Calculated properties

At the r²SCAN+rVV10 level, Cs2GeSi in C2/c, #15 shows a net magnetic moment μ of 0.0 μB per atom.
According to r²SCAN, Hf5N4Sn2 in P-6m2, #187 has a net magnetic moment μ of 0.0 μB per atom.
At the r²SCAN+rVV10 level, Rb2ThO3 in Immm shows a net magnetic moment μ of 0.0 μB per atom.
At the r²SCAN+rVV10 level, PbSn3O8 in Cmmm shows a net magnetic moment μ of 0.0 μB per atom.
At the r²SCAN level, ScAg2Al5 in Pmma shows a net magnetic moment μ of 0.0 μB per atom.
At the r²SCAN level, Cu8Lu7NiPt16 in I4/mmm, #139 shows a net magnetic moment μ of 0.0 μB per atom.
According to r²SCAN, AcFe9Si4 in P63/mmc, #194 (remark: the magnetic order is undecided) has a net magnetic moment μ of 1.4 μB per atom.
According to r²SCAN+rVV10, BiMgPd in P63/mmc, #194 has a net magnetic moment μ of 0.0 μB per atom.